DFT results

According to r²SCAN+rVV10, the band of the O-H stretch of hydrogen-bonded OH bonded to two Hf (the higher in wavenumber of 2 such; one mode per cell) at the reacting site before the step O-H* + O-MoO2Cl* → (O)2MoO2* + HCl (earlier: MoO2Cl2 binds at O-H and loses Cl as HCl) on hydroxylated monoclinic HfO2(-111) with terminal and bridging OH densities of 2.3 and 2.3 nm⁻² respectively (in-plane cell area of 1.3 nm²) (remark: such values missed their lab check in r2SCAN+rVV10; other bonds also changed, which the equation doesn't show; rough for a hydrogen-bonded group) has an anharmonic vibrational frequency in the Morse approximation of 3468 cm-1.

According to r²SCAN+rVV10, the band of the O-H stretch of weakly hydrogen-bonded OH bonded to Si (one mode per cell) at the reacting site after the step O-H* + (O)2Hf(C5H5)(NMe2)* → (O)3Hf(C5H5)* + HNMe2 (earlier: HfCp(NMe2)3 binds at O-H and loses NMe2 as HNMe2, then the grafted group loses NMe2 as HNMe2 to another O-H) on amorphous SiO2 surface carrying 4.1 × 10¹⁴ OH/cm² (in-plane cell area of 1.5 nm²) (remark: such values missed their lab check in r2SCAN+rVV10; one small patch, and a learned potential made the glass; the product may have lower forms; rough for a hydrogen-bonded group) has an anharmonic vibrational frequency in the Morse approximation of 3613 cm-1.